Simulation summary

## m-HfO2 (P21/c), clamped to the polar phase's (111) plane at +1% biaxial strain, in its own lowest orientation
r²SCAN results
remark: not checked against measurements
film energy relative to the polar orthorhombic phase (Pca2_1) film: 22.7 meV per formula unit